When an ordered monolayer of the thiol C12H10S (R-SH → RS* + ½ H2, R = biphenyl-4-yl) on bare Rh(111) (4.02 molecules per nm², 2 per cell) is calculated with BEEF-vdW on rev-vdW-DF2 geometries (remark: not checked against measurements), the monolayer formation energy per molecule from the uncoated substrate and the vapor (negative values favorable) is -1.89 eV and the work function Φ of the uncoated substrate is 5.36 eV. We ran BEEF-vdW on rev-vdW-DF2 geometries on an ordered monolayer of the phosphonic acid C4H11O3P (R-PO(OH)2 → RPO3H* + ½ H2, R = butyl) on (111) face of bare aluminum (3.63 molecules per nm², 1 per cell) (remark: not checked against measurements; a thicker slab binds a little more weakly) and found that its monolayer formation energy per molecule from the uncoated substrate and the vapor (negative values favorable) is -2.44 eV. We ran optB88-vdW on rev-vdW-DF2 geometries on an ordered monolayer of the carboxylic acid C7H5F9O2 (R-COOH → RCOO* + H*, R = 1H,1H,2H,2H-perfluorohexyl, H* on a surface anion) on bare α-Al2O3(0001) (2.04 molecules per nm², 2 per cell) (remark: not checked against measurements; includes a rearrangement of the surface; a surface atom has sunk, which raises the work function, and another form may be as low) and found that its monolayer formation energy per molecule from the uncoated substrate and the vapor (negative values favorable) is -3.27 eV. When an ordered monolayer of the alcohol C18H38O (R-OH → RO* + ½ H2, R = octadecyl) on clean RuAl(110) (5.32 molecules per nm², 2 per cell) is calculated with rev-vdW-DF2 (remark: not checked against measurements; r2SCAN+rVV10's magnetism here may be an artefact), the monolayer formation energy per molecule from the uncoated substrate and the vapor (negative values favorable) is -2.49 eV, the SAM formation energy per area vs the unfunctionalized surface and gas-phase precursor (favorable when negative) is -13.2 eV/nm² and the work function Φ of the uncoated substrate is 4.96 eV. When an ordered monolayer of the carboxylic acid C13H23F3O2 (R-COOH → RCOO* + ½ H2, R = 12,12,12-trifluorododecyl) on clean NiAl(110) (4.33 molecules per nm², 1 per cell) is calculated with optB88-vdW on rev-vdW-DF2 geometries (remark: not checked against measurements), the monolayer formation energy per molecule from the uncoated substrate and the vapor (negative values favorable) is -3.10 eV. When an ordered monolayer of the phosphonic acid C10H6F17O3P (R-PO(OH)2 → RPO3H* + ½ H2, R = 1H,1H,2H,2H-perfluorodecyl) on bare Cu(110) (3.72 molecules per nm², 2 per cell) is calculated with r2SCAN+rVV10 on rev-vdW-DF2 geometries (remark: not checked against measurements; a thicker slab binds a little more weakly), the monolayer formation energy per molecule from the uncoated substrate and the vapor (negative values favorable) is -3.14 eV. When an ordered monolayer of the carboxylic acid C7H6O2 (R-COOH → RCOO* + H*, R = phenyl, H* on a surface anion) on bare tetragonal SrTiO3(001), SrO-ended (4.95 molecules per nm², 3 per cell) is calculated with BEEF-vdW on rev-vdW-DF2 geometries (remark: not checked against measurements), the monolayer formation energy per molecule from the uncoated substrate and the vapor (negative values favorable) is -1.94 eV. We ran optB88-vdW on rev-vdW-DF2 geometries on an ordered monolayer of the thiol C10H5F17S (R-SH → RS* + ½ H2, R = 1H,1H,2H,2H-perfluorodecyl) on (111) face of bare iridium (2.62 molecules per nm², 1 per cell) (remark: not checked against measurements; a thicker slab probably binds a little more strongly) and found that its monolayer formation energy per molecule from the uncoated substrate and the vapor (negative values favorable) is -2.83 eV. When an ordered monolayer of the amine C12H27N (R-NH2 → RNH2*, R = dodecyl) on clean RuO₂(110) (5.1 molecules per nm², 2 per cell) is calculated with rev-vdW-DF2 (remark: not checked against measurements; r2SCAN+rVV10's magnetism here may be an artefact; not every molecule is bonded to the surface; without spin, though the layer may be magnetic), the monolayer formation energy per molecule from the uncoated substrate and the vapor (negative values favorable) is -2.28 eV and the SAM formation energy per area vs the unfunctionalized surface and gas-phase precursor (favorable when negative) is -11.6 eV/nm². We ran BEEF-vdW on rev-vdW-DF2 geometries on an ordered monolayer of the alcohol C8H18O (R-OH → RO* + ½ H2, R = octyl) on (110) face of bare tantalum (5.21 molecules per nm², 2 per cell) (remark: not checked against measurements) and found that its monolayer formation energy per molecule from the uncoated substrate and the vapor (negative values favorable) is -2.21 eV and its work function Φ of the uncoated substrate is 5.01 eV. We ran optB88-vdW on rev-vdW-DF2 geometries on an ordered monolayer of the alkene C13H26O (Ge-H* + R-CH=CH2 → Ge-CH2CH2R*, R = 11-hydroxyundecyl) on (2×1)-reconstructed Ge(100) surface with each dimer atom capped by a single H (3.13 molecules per nm², 1 per cell) (remark: not checked against measurements) and found that its monolayer formation energy per molecule from the uncoated substrate and the vapor (negative values favorable) is -2.74 eV. When an ordered monolayer of the thiol C12H23F3S (R-SH → RS* + ½ H2, R = 12,12,12-trifluorododecyl) on (111) face of bare nickel (3.21 molecules per nm², 1 per cell) is calculated with optB88-vdW on rev-vdW-DF2 geometries (remark: not checked against measurements), the monolayer formation energy per molecule from the uncoated substrate and the vapor (negative values favorable) is -3.05 eV. We ran r2SCAN+rVV10 on rev-vdW-DF2 geometries on an ordered monolayer of the aminosilane C15H36N2Si (O-H* + R-SiMe2(NMe2) → O-SiMe2R* + HNMe2, R = 11-aminoundecyl) on hexagonal 4H-SiC(0001) with one OH per top-layer Si (3.05 molecules per nm², 1 per cell) (remark: not checked against measurements; on the hexagonally stacked one of this polytype's two terraces) and found that its monolayer formation energy per molecule from the uncoated substrate and the vapor (negative values favorable) is -1.02 eV. When an ordered monolayer of the phosphonic acid C12H27O3P (R-PO(OH)2 → RPO3H* + ½ H2, R = dodecyl) on (0001) face of bare ruthenium (4.54 molecules per nm², 2 per cell) is calculated with r2SCAN+rVV10 on rev-vdW-DF2 geometries (remark: not checked against measurements), the monolayer formation energy per molecule from the uncoated substrate and the vapor (negative values favorable) is -3.38 eV and the work function Φ of the uncoated substrate is 5.16 eV. When an ordered monolayer of the alcohol C12H26O (R-OH → RO* + ½ H2, R = dodecyl) on (111) face of bare silver (5.56 molecules per nm², 2 per cell) is calculated with r2SCAN+rVV10 on rev-vdW-DF2 geometries (remark: not checked against measurements), the monolayer formation energy per molecule from the uncoated substrate and the vapor (negative values favorable) is -0.87 eV and the work function Φ of the uncoated substrate is 4.53 eV. We ran rev-vdW-DF2 on an ordered monolayer of the alcohol C4H10O (R-OH → RO* + ½ H2, R = butyl) on (111) face of bare platinum (4.28 molecules per nm², 2 per cell) (remark: not checked against measurements) and found that its monolayer formation energy per molecule from the uncoated substrate and the vapor (negative values favorable) is 0.12 eV, its SAM formation energy per area vs the unfunctionalized surface and gas-phase precursor (favorable when negative) is 0.5 eV/nm² and its work function Φ of the uncoated substrate is 5.99 eV. We ran optB88-vdW on rev-vdW-DF2 geometries on an ordered monolayer of the carboxylic acid C13H10O2 (R-COOH → RCOO* + H*, R = biphenyl-4-yl, H* on a surface anion) on (1̄11) face of bare monoclinic ZrO₂ (2.25 molecules per nm², 1 per cell) (remark: not checked against measurements) and found that its monolayer formation energy per molecule from the uncoated substrate and the vapor (negative values favorable) is -3.21 eV. When an ordered monolayer of the thiol C12H26S (R-SH → RS* + H*, R = dodecyl, H* on a surface anion) on adsorbate-free hexagonal-phase La₂O₃(0001) (2.99 molecules per nm², 2 per cell) is calculated with rev-vdW-DF2 (remark: not checked against measurements; includes a rearrangement of the surface), the monolayer formation energy per molecule from the uncoated substrate and the vapor (negative values favorable) is -1.92 eV and the SAM formation energy per area vs the unfunctionalized surface and gas-phase precursor (favorable when negative) is -5.8 eV/nm². We ran BEEF-vdW on rev-vdW-DF2 geometries on an ordered monolayer of the thiol C8H18S (R-SH → RS* + H*, R = octyl, H* on a surface anion) on bare rutile GeO₂(110) (3.74 molecules per nm², 2 per cell) (remark: not checked against measurements; sensitive to the slab's thickness) and found that its monolayer formation energy per molecule from the uncoated substrate and the vapor (negative values favorable) is -1.20 eV. We ran BEEF-vdW on rev-vdW-DF2 geometries on an ordered monolayer of the carboxylic acid C13H26O2 (R-COOH → RCOO* + ½ H2, R = dodecyl) on (0001) face of bare rhenium (5.08 molecules per nm², 1 per cell) (remark: not checked against measurements) and found that its monolayer formation energy per molecule from the uncoated substrate and the vapor (negative values favorable) is -1.70 eV and its work function Φ of the uncoated substrate is 5.23 eV. We ran rev-vdW-DF2 on an ordered monolayer of the thiol C11H25NS (R-SH → RS* + ½ H2, R = 11-aminoundecyl) on (110) face of bare molybdenum (4.77 molecules per nm², 1 per cell) (remark: not checked against measurements) and found that its monolayer formation energy per molecule from the uncoated substrate and the vapor (negative values favorable) is -3.40 eV, its SAM formation energy per area vs the unfunctionalized surface and gas-phase precursor (favorable when negative) is -16.2 eV/nm² and its work function Φ of the uncoated substrate is 4.83 eV. We ran r2SCAN+rVV10 on rev-vdW-DF2 geometries on an ordered monolayer of the amine C4H11N (R-NH2 → RNH2*, R = butyl) on bare WC(0001), ending in W (3.9 molecules per nm², 2 per cell) (remark: not checked against measurements) and found that its monolayer formation energy per molecule from the uncoated substrate and the vapor (negative values favorable) is -1.50 eV and its work function Φ of the uncoated substrate is 5.15 eV. When an ordered monolayer of the thiol C8H18S (R-SH → RS* + ½ H2, R = octyl) on clean ZrN(100) (4.77 molecules per nm², 1 per cell) is calculated with optB88-vdW on rev-vdW-DF2 geometries (remark: not checked against measurements), the monolayer formation energy per molecule from the uncoated substrate and the vapor (negative values favorable) is -2.82 eV. When an ordered monolayer of the carboxylic acid C11H5F17O2 (R-COOH → RCOO* + ½ H2, R = 1H,1H,2H,2H-perfluorodecyl) on (111) face of bare gold (2.75 molecules per nm², 1 per cell) is calculated with optB88-vdW on rev-vdW-DF2 geometries (remark: not checked against measurements; without the herringbone reconstruction), the monolayer formation energy per molecule from the uncoated substrate and the vapor (negative values favorable) is -0.84 eV.